Nb on W's site beside C on S's site in free-standing monolayer 2H-WS2 by HSE (remark: such sites, shapes and spins missed their lab check) → Bader charge on Nb (q = -1) 1.72 e, nearest-neighbour C–W distance in charge state -1 2.01 Å, Bader charge on C (q = -1) -1.05 e, total spin moment, charge state -2 1 Bohr magnetons, nearest-neighbour Nb–C distance in charge state -2 2.09 Å, Bader charge on Nb (q = -2) 1.72 e
rhombohedral BaTiO3 (space group R3m, No. 160), Nb_Ti by r²SCAN → Q_Bader(Nb), q = +1 2.82 e